Calculated properties

Q: What does WC give for intermetallic Ta7Mo (space group I4/mmm, #139) (+1.5% biaxial strain in the (001) plane)?
A: The electronic DOS in a window of about ±0.2 eV centered on the Fermi energy is 1.196 states/eV per atom.

Q: What does DFT-PBEsol give for intermetallic Ti2TaAl (space group P4/mmm, #123)?
A: The electronic DOS in a window of about ±0.2 eV centered on the Fermi energy is 1.037 states/eV per atom, the average band velocity magnitude at EF is 3.355 10⁵ m/s, the modulus of rigidity (Hill average) is 55.02 GPa, the Hill-averaged Young's modulus is 145.2 GPa, the C11 is 171.9 GPa and the C12 is 135.4 GPa.

Measurements on unstrained Fe (fcc, Fm-3m) find an ordered moment of 0.7 μB (for Fe, metastable fcc phase).
Task: estimate the LDA (VWN) result for austenite (iron) (-0.5% uniaxial strain along [110]).
Answer: electronic DOS in a window of about ±0.2 eV centered on the Fermi energy 1.219 states/eV per atom, average band velocity magnitude at EF 3.165 10⁵ m/s, spin polarization near the Fermi level -22.68 % and largest local spin magnetic moment μ_spin 2.448 μB

Q: What does MVS give for intermetallic FeCoNi2 (space group Imm2, #44)?
A: The electronic DOS in a window of about ±0.2 eV centered on the Fermi energy is 0.848 states/eV per atom, the average band velocity magnitude at EF is 3.330 10⁵ m/s, the spin polarization near the Fermi level is -71.53 % and the largest local spin magnetic moment μ_spin is 2.881 μB.